Computed values

Sc$_3$GeN$_2$ [No. 194]; r2SCAN; Wulff shape elongation: 1.61; Wulff shape flatness: 1; proportion of the equilibrium particle surface occupied by the dominant facet type: 56 %; Wulff-averaged surface energy: 1.64 J m-2; energy of formation of a 5 nm nanocrystal: -1.516 eV per atom; degree of sphericity of the equilibrium crystal habit: 0.91